formula & system & functional & remark & net spin moment (charge state +2) [μB] & length of the C atom's shortest bond, to O (charge state +2) [Å] & intrinsic atomic orbital (IAO) charge of the C atom (charge state +2) [e] \\
\hline
C on Si's site near the interface of SiO2 on 4H-SiC(1-100) & 0.3 Å into the amorphous SiO2 from interface 1, at a site bonded to 1 C + 3 O & HSE06 & one site in one model & 0.00 & 1.268 & 0.79 \\